Q: What does r2SCAN+U+rVV10 give for Cl9Cs3Mn2Sr in No. 164?
A: The formation energy is -2.19 eV/atom.

Task: estimate the r2SCAN+U+rVV10 result for Br5CuKPb in No. 15.
Answer: formation energy -0.99 eV/atom

Task: estimate the r2SCAN result for ScPd7Sb2 in I4/mmm.
Answer: formation energy -0.60 eV/atom

Task: estimate the r2SCAN result for HgCdGe2O6 in C2/c.
Answer: formation energy -1.45 eV/atom

Task: estimate the r2SCAN result for CePt5 in No. 191.
Answer: formation energy -0.79 eV/atom

Q: What does r2SCAN give for BrC2LaO6 in No. 15?
A: The formation energy is -1.86 eV/atom.

Q: What does r2SCAN+rVV10 give for K2DyTmSe4 in P2/m?
A: The formation energy is -2.05 eV/atom.

Task: estimate the r2SCAN result for Zr3Cu4Si4 in Immm.
Answer: formation energy -0.62 eV/atom